cubic TaMo₁₅ (Pm-3m), neutral hydrogen interstitial, Ta-rich environment, 32 atoms per supercell by MACE-MPA-0 (machine-learned potential) -> formation energy 0.45 eV
monoclinic Zn₈S₅Te₃ (Cm), neutral sulfur monovacancy (site 4 of 5), 32-atom supercell, referenced to the pure elements by PBEsol (remark: doubtful: it relaxed to a cell whose proportions differ from the given one's by over 8%) -> formation energy 3.51 eV
tetragonal Ba₂PdAu₃Zn₄ (P-4m2), neutral gold-on-zinc antisite (site 3 of 3), 30-atom supercell, referenced to the pure elements by HSE06 (remark: doubtful: it includes the strain energy of another functional's geometry) -> formation energy 0.07 eV
rhombohedral AgNCO (R-3), neutral carbon-on-nitrogen antisite, 24-atom supercell, referenced to the pure elements by r²SCAN+D4 -> formation energy 0.45 eV
HfZr3STe7 (P3m1), neutral Zr vacancy (site 2 of 3), 48-atom cell, from the pure elements by rVV10 -> formation energy 4.35 eV
tetragonal Y₂IrGa (P4/mmm), neutral nitrogen interstitial, 32-atom supercell, referenced to the pure elements by PET-MAD-S 1.6 (machine-learned potential) -> formation energy -2.19 eV
triclinic NbWS₄ (P1), neutral hydrogen interstitial, 36-atom supercell, referenced to the pure elements by optB88-vdW (remark: doubtful: it includes the strain energy of another functional's geometry) -> formation energy -0.04 eV
tetragonal WPd₆Zn (P4/mmm), neutral zinc monovacancy, 32-atom supercell, referenced to the pure elements by PET-OMat-S (machine-learned potential) -> formation energy 2.21 eV